the reaction Ni(CH2CHCH)(Cp)* → Ni(Cp)* + CH2CHCH* on Al/Ni-terminated NiAl(110) by rev-vdW-DF2 → Ni-C separation at the saddle point for the dissociating bond 2.38 Å, rigid-slab imaginary frequency at the first-order saddle point, given as a positive number 66 cm-1, net atomic Bader charges summed over the adsorbate in the transition state -1.53 e, zero-point vibrational energy correction to the forward reaction barrier -0.03 eV
the reaction Ni(CH2CHCH2)2* → Ni(CH2CHCH2)* + CH2CHCH2* on Si-terminated NiSi2(111) by rev-vdW-DF2 → Ni-C separation at the saddle point for the dissociating bond 2.82 Å, rigid-slab imaginary frequency at the first-order saddle point, given as a positive number 72 cm-1, net atomic Bader charges summed over the adsorbate in the transition state -1.20 e, zero-point vibrational energy correction to the forward reaction barrier 0.00 eV
reaction NiO(EtCp)* → NiO* + (EtCp)* on Ni(111) by rev-vdW-DF2 (remark: the saddle has no imaginary mode on a rigid slab; close to its periodic image, so may depend on the cell's size; DFT didn't follow the whole path) → Ni-C separation at the saddle point for the dissociating bond 3.07 Å, net atomic Bader charges summed over the adsorbate in the transition state -0.90 e, zero-point vibrational energy correction to the forward reaction barrier -0.10 eV
Langmuir–Hinshelwood step Ni(CH2CHCH2)2* + H* → Ni(CH2CHCH2)* + CH3CHCH2* on the Ni-terminated (100) face of δ-Ni2Si (lattice parameters b < a < c) by rev-vdW-DF2 (remark: the barrier may be far too high, as the path may not begin at the reactant's lowest pose) → Ni-C separation at the saddle point for the dissociating bond 2.14 Å, forming C-H bond distance at the TS 1.65 Å, rigid-slab imaginary frequency at the first-order saddle point, given as a positive number 823 cm-1, net atomic Bader charges summed over the adsorbate in the transition state -0.44 e, zero-point vibrational energy correction to the forward reaction barrier -0.01 eV